First-principles data

Task: estimate the r2SCAN+rVV10 result for an In atom (in C2H7InNO; bonded to O and N, and to 2 O of the surface) of the adsorbed product of the step O-In(NMe2)2* + H2O → O-In(NMe2)(OH)* + HNMe2 (earlier: In(NMe2)3 monomer binds at O-H and loses NMe2 as HNMe2) on hydroxylated w-ZnO(0001) with a bridging OH coverage of 5.6 nm⁻² (surface coverage 0.92 nm⁻²) (remark: the slab has an unscreened polarization field; the product may have lower forms).
Answer: interatomic distance between bonded In and O atoms 2.01 angstrom, interatomic distance between bonded In and N atoms 2.21 angstrom, d_min(In_ads–O_surf) 1.98 angstrom, maximum bond length r_max(In–O_surf) 2.14 angstrom and vertical distance above the highest heavy atom of the adsorbate-free surface 1.6 angstrom